Q: What does r²SCAN+SOC give for the ZrLi₂F₆ (101̄1) surface (No. 162) (t_film = 12.6 Å)?
A: The CBM depth below vacuum is 3.1 eV.

Q: What does HSE06 give for PdPtTe₂Se₂ (No. 14) (remark: doubtful: it includes the strain energy of another functional's geometry)?
A: The formation energy from the elements is -0.3 eV/atom.